Calculated properties

formula & space group & case & functional & remark & formation energy [eV] \\
\hline
LaMnRuP2 & I-4m2 & neutral interstitial phosphorus, 25-atom supercell, elemental reference states & HSE06 hybrid DFT & doubtful: it includes the strain energy of another functional's geometry & 1.5 \\
MgPd3P & P-1 & neutral antisite phosphorus on the palladium sublattice (site 1 of 3), 30-atom supercell, elemental reference states & optB88-vdW & doubtful: it includes the strain energy of another functional's geometry & 1.4 \\
GaSb & R-3m & neutral antimony vacancy, gallium-rich, 28 atoms/cell & DFT (PBEsol) & - & 2.1 \\
Ga5AlN6 & Pmm2 & neutral nitrogen vacancy (site 4 of 4), 48-atom supercell, elemental reference states & HSE06 hybrid DFT & doubtful: it includes the strain energy of another functional's geometry & 4.3 \\
spinel CdIn2Se4 & - & neutral antisite indium on the cadmium sublattice, 28-atom supercell, elemental reference states & TM & doubtful: it includes the strain energy of another functional's geometry & 0.5 \\
Ga6As5Sb & P3m1 & neutral gallium vacancy (site 6 of 6), 36-atom supercell, elemental reference states & r²SCAN+D4 & doubtful: it includes the strain energy of another functional's geometry & 3.6 \\
Sb6S2Se4Te3 & P1 & neutral Sb-on-Se antisite (site 1 of 4), 30-atom cell, from the pure elements & rev-vdW-DF2 & - & 0.8 \\
Mg3VRh4 & P4/mmm & neutral V vacancy, 32-atom cell, from the pure elements & r²SCAN+D3(BJ)-ATM & doubtful: it includes the strain energy of another functional's geometry & 2.3 \\
LaRh2NiGa4 & R-3m & neutral gallium vacancy (13-fold site), 32-atom supercell, elemental reference states & HSE06 hybrid DFT & doubtful: it includes the strain energy of another functional's geometry & 1.9 \\
Al2TeSe4 & I4/m & neutral antisite selenium on the tellurium sublattice, 28-atom supercell, elemental reference states & PBEsol+D3(BJ) & doubtful: it includes the strain energy of another functional's geometry & 0.5 \\
Pt7Ag5 & P2/m & neutral Ag-on-Pt antisite (next to 5 Ag and 7 Pt), 24-atom cell, Pt-rich & PET-OMat-S (machine-learned potential) & - & -0.2 \\
NaBiHf2O6 & C2/m & neutral antisite sodium on the hafnium sublattice, 30-atom supercell, elemental reference states & HSE06 hybrid DFT & doubtful: it includes the strain energy of another functional's geometry & 8.4 \\
HgZn3S4 & R3m & neutral zinc vacancy (site 6 of 6), 48-atom supercell, elemental reference states & r²SCAN+D3(BJ)-ATM & doubtful: it includes the strain energy of another functional's geometry & 4.3 \\
Au2AgIn2 & Pmmn & neutral interstitial indium, 30-atom supercell, elemental reference states & DFT (PBEsol) & - & 0.5 \\
MgZrPd2 & P4/mmm & neutral antisite palladium on the magnesium sublattice, 32-atom supercell, elemental reference states & r²SCAN+D3(BJ)-ATM+SOC & doubtful: it includes the strain energy of another functional's geometry & 0.3 \\
InGaAl4Sb6 & Pm & neutral Al-on-In antisite, 48-atom cell, from the pure elements & HSE06 hybrid DFT & doubtful: it includes the strain energy of another functional's geometry & -0.2 \\
Ba2PbB6O12 & R-3 & neutral oxygen vacancy (next to 2 B), 42-atom supercell, elemental reference states & HSE06 hybrid DFT & - & 5.6 \\
SrLa2Rh9 & R-3m & neutral Rh vacancy (site 3 of 3), 36-atom cell, from the pure elements & PET-OMAD-S (machine-learned potential) & - & 1.5 \\
LiBa3Ru2O9 & P-3m1 & neutral barium vacancy (site 2 of 2), 30-atom supercell, elemental reference states & HSE06 hybrid DFT & doubtful: it includes the strain energy of another functional's geometry & 7.8 \\
NbTi5Si6 & Immm & neutral nitrogen interstitial, 24-atom supercell, elemental reference states & MACE-MPA-0 (machine-learned potential) & - & -0.4 \\
TiWAl6 & C2/m & neutral Al vacancy (next to 8 Al, 3 Ti and 1 W), 24-atom cell, from the pure elements & r2SCAN meta-GGA & - & 2.3 \\
BaAuZn2Ge & I4mm & neutral antisite zinc on the germanium sublattice, 25-atom supercell, elemental reference states & DFT (PBEsol) & - & 0.7 \\
CoFeNiO4 & Imma & neutral oxygen vacancy (next to 1 Co, 1 Fe and 2 Ni), 28-atom supercell, elemental reference states & r2SCAN meta-GGA & doubtful: the cells may be in different spin or electronic states, so their differences needn't come from the stated change & 5.1 \\
V8Rh & I4/mmm & neutral antisite rhodium on the vanadium sublattice (next to 8 V), rhodium-rich, 27 atoms/cell & HSE06 hybrid DFT & doubtful: it includes the strain energy of another functional's geometry & -2.0 \\